Q: What does HSE06 ΔSCF on r2SCAN+rVV10 geometries give for an O atom (bonded to C and Hf, and to Si of the surface) of intact adsorbed Hf(MeCp)2Me(OMe) on am-SiO2 with a surface F concentration of 4.1 at./nm² (at a coverage of 0.69/nm²) (remark: its lab check passed, but had no case like this; one small patch, and a learned potential made the glass; the surface is metastable, as it has a lower form; partly dissociated, with a bond stretched by over 18%)?
A: The BE(O 1s) relative to E_vac of the surface prior to adsorption (single-line experimental calibration) is 538.60 eV and the XPS chemical shift of O 1s from the substrate component is -0.20 eV.

Q: What does HSE06 ΔSCF on r2SCAN+rVV10 geometries give for a surface O atom (bonded to 3 Hf, and to Co of the adsorbate; 1.3 Å below the adsorbate-free surface's top heavy atom) beside the adsorbed product of the step O-H* + CoCp2 → O-Co(C5H5)* + CpH on monoclinic HfO2(-111) hydroxylated to 2.3 bridged and 2.3 terminal OH groups/nm² (at a coverage of 0.76/nm²) (remark: its lab check passed, but had no case like this; the product may have lower forms; less sure, as electrons probably drifted into a level that the hole pulls down)?
A: The BE(O 1s) relative to E_vac of the surface prior to adsorption (single-line experimental calibration) is 535.23 eV and the XPS chemical shift of O 1s from the substrate component is 0.04 eV.